First-principles data

Al1 O3 Sn1 (space group #162), cadmium substitutional on aluminum, 1 in 6; PET-OMat-S+D3(BJ) (machine-learned potential); substitution energy E_sub: 7.47 eV
La3RhAg2In3 (space group P31m), Zn substituting for In, 1 in 9; r2SCAN+SOC; substitution energy E_sub: 0.71 eV
Mg1 Ni1 O7 P2 (space group #5), sulfur substitutional on oxygen (site 1 of 4), 1 in 21; GAM; substitution energy E_sub: 4.13 eV
MgMnSn (space group P4/nmm), Cd substituting for Mg, 1 in 8; SevenNet-0 (machine-learned potential); substitution energy E_sub: 0.29 eV
cinnabar-type CdTe, nickel substitutional on cadmium, 1 in 12; r2SCAN; substitution energy E_sub: 1.50 eV
β-Y2Si2O7, scandium substitutional on yttrium, 1 in 6; BEEF-vdW; substitution energy E_sub: 0.51 eV
Cu1 La1 O3 (space group #167), chlorine substitutional on oxygen, 1 in 24; LDA (remark: doubtful: it includes the strain energy of another functional's geometry); substitution energy E_sub: 2.21 eV
Bi1 Nb2 Pd9 (space group #123), scandium substitutional on niobium, 1 in 4; r2SCAN; substitution energy E_sub: -2.41 eV
ordered K0.5Na0.5C (space group #62), cesium substitutional on potassium, 1 in 8; r2SCAN; substitution energy E_sub: 0.35 eV
Hg2SeTe (space group P-4m2), Sb substituting for Se, 1 in 8; PBEsol+D3(BJ) (remark: doubtful: it includes the strain energy of another functional's geometry); substitution energy E_sub: 1.22 eV
Ba1 O4 U1 (space group #57), strontium substitutional on barium, 1 in 4; PBEsol; substitution energy E_sub: 0.10 eV
Si2 Ta1 (space group #153), lithium substitutional on silicon, 1 in 18; HSE06 (remark: doubtful: it includes the strain energy of another functional's geometry); substitution energy E_sub: 1.02 eV
5H-CaAlSi, arsenic substitutional on silicon (site 3 of 3), 1 in 20; HSE06 (remark: doubtful); substitution energy E_sub: -0.65 eV
TiTaPtAl3 (space group Amm2), Au substituting for Pt, 1 in 6; WC (remark: doubtful: it includes the strain energy of another functional's geometry); substitution energy E_sub: 0.87 eV
Cd4 S1 Te5 Zn2 (space group #8), selenium substitutional on tellurium (site 1 of 5), 1 in 15; r2SCAN+rVV10; substitution energy E_sub: -0.53 eV
Al2 Ba1 Pd1 Pt1 (space group #67), rubidium substitutional on barium, 1 in 6; SevenNet-0 (machine-learned potential); substitution energy E_sub: 1.72 eV